## rock salt holmium nitride
r2SCAN+rVV10 results
largest spin moment on one atom: 3.904 μB
observed: ordered moment 8.9 μB (rock salt, for Ho)

## GeVCSn [R3m]
rev-vdW-DF2 results
volume: 17.9 Å³ per atom

## ordered CuIn0.5Ga0.5O2 [Pnnm], ε_biax = +2% in the (100) plane
GLLB-SC results
mean electron effective mass: 0.39 electron masses

## Si3CO8 [C2]
DFT-PBE results
lowest optical phonon at the zone centre (negative if imaginary): 69.11 cm⁻¹
mean electronic relative permittivity: 2.529
long-wavelength refractive index (mean over directions): 1.590

## tantalum niobium phosphide (TaNb2P3) [Cm], ordered, space group Cm, 25% unlike pairs
DFT-PBEsol results
theoretical band gap: 0.00 eV

## TaVN2 [P-6]
DFT-PBE results
remark: doubtful: it includes the strain energy of another functional's geometry
formation energy: -1.11 eV per atom

## cadmium zinc tin oxide (CdZnSnO4) [Pmma], ε_biax = +1.6% in the (001) plane
SevenNet-0 (machine-learned potential) results
volume: 13.6 Å³ per atom

## ordered CdS0.1Se0.9 [Cm]
SevenNet-0 (machine-learned potential) results
lowest optical phonon at the zone centre (negative if imaginary): 24.30 cm⁻¹

## La-Os-Bi compound LaOs4Bi12 [Im-3]
DFT-PBE results
formation energy: 0.17 eV per atom

## indium arsenide
PBE+D3 results
theoretical band gap: 0.00 eV
observed: band gap 0.35 eV (zincblende, 298 K, direct)

## copper mercury nitride (Cu2Hg2N) [P4/mmm]
DFT-PBEsol results
remark: doubtful: it relaxed to a cell whose proportions differ from the given one's by over 8%
volume: 16.1 Å³ per atom

## Bi2SSeTe, nanosheet
DFT-PBEsol results
mean in-plane Young's modulus of the sheet: 55.83 N/m